Within GGA-PBEsol, HgCu₂BrCl₂I (#1) (+0.8% biaxial strain in the (001) plane) is found to have a computed smallest direct gap of 0.296 eV.